FeNiO5P (Pnma, #62) by r²SCAN+U -> Ni 3d orbital occupancy per atom 8.2, barycentre of the filled part of the Ni 3d band referenced to the valence band edge Ev -2.61 eV, Fe 3d orbital occupancy per atom 5.6, barycentre of the filled part of the Fe 3d band referenced to the valence band edge Ev -5.75 eV, P 3p orbital occupancy per atom 1.0, barycentre of the filled part of the P 3p band referenced to the valence band edge Ev -6.02 eV
Ba2Ir4Si5 (Cmcm) by r²SCAN -> Ba 5p orbital occupancy per atom 6.0, barycentre of the filled part of the Ba 5p band referenced to the valence band edge Ev -13.21 eV, Ir 5d orbital occupancy per atom 8.1, barycentre of the filled part of the Ir 5d band referenced to the valence band edge Ev -3.46 eV, Si 3p orbital occupancy per atom 2.9, barycentre of the filled part of the Si 3p band referenced to the valence band edge Ev -3.71 eV
Cu2La3O8Yb (P4mm, #99) by r²SCAN+U -> La 5d orbital occupancy per atom 1.2, barycentre of the filled part of the La 5d band referenced to the valence band edge Ev -2.31 eV, La 4f orbital occupancy per atom 0.2, barycentre of the filled part of the La 4f band referenced to the valence band edge Ev -1.28 eV, Yb 5d orbital occupancy per atom 1.1, barycentre of the filled part of the Yb 5d band referenced to the valence band edge Ev -2.49 eV
Eu2O7SbTi (Ima2, #46) by r²SCAN -> Eu 5d orbital occupancy per atom 1.0, centre of gravity of the occupied Eu 5d states with respect to the Fermi energy -4.94 eV, Eu 4f orbital occupancy per atom 6.6, centre of gravity of the occupied Eu 4f states with respect to the Fermi energy -0.74 eV, Ti 3d orbital occupancy per atom 1.9, centre of gravity of the occupied Ti 3d states with respect to the Fermi energy -5.73 eV